Calculated properties

We ran GGA-PBEsol on the (110) surface of RuRhAl2 [Fm-3m] (10.5 Å film) and found that its surface energy is 2.50 J m⁻².

We ran GGA-PBEsol on monoclinic ZnGa2Po2Te2 [C2] and found that its formation energy is -0.23 eV atom⁻¹.

When Sn substituting for Zr in ZrTa2NbN4 [P4mm] (1 in 4) is calculated with r²SCAN, the DOS near E_F (about ±0.4 eV) is 0.372 states/eV per atom.

We ran GGA-PBEsol on the orthorhombic AgAsS(001) surface [Pnma] (11.8 Å film) and found that its WF is 4.70 eV.

We ran WC on Ga_Ta in hexagonal Ta2N [P-31m] (16.7% Ga) and found that its DOS near E_F (about ±0.4 eV) is 0.351 states/eV per atom.

When tetragonal Fe5Pt4 [I4/mmm] is calculated with r²SCAN (remark: doubtful: it includes the strain energy of another functional's geometry), the formation energy is -0.23 eV atom⁻¹.

When Re substituting for Mo in VMoC [P3m1] (25% Re) is calculated with r2SCAN+SOC, the DOS near E_F (about ±0.4 eV) is 0.478 states/eV per atom.

We ran HSE06 on rutile WO2 [P42/mnm] and found that its DOS near E_F (about ±0.4 eV) is 0.182 states/eV per atom.